bare monoclinic HfO2(-111), one impact of a neutral 50 eV Xe atom, incident along the normal, on a line that passes 0.80 Å from O 1.2 Å below the top and 1.59 Å from Hf 1.2 Å below the top, slab at 0 K by r2SCAN molecular dynamics (remark: one trajectory, not a mean) => largest depth attained by Xe along the inward normal from the uppermost host atom (negative above it) 2.11 Å, minimum over time of the distance from the projectile to the nearest Hf atom 1.95 Å, minimum over time of the distance from the projectile to the nearest O atom 1.89 Å, peak recoil kinetic energy of any single O atom in the slab 6.90 eV, peak recoil kinetic energy of any single Hf atom in the slab 10.02 eV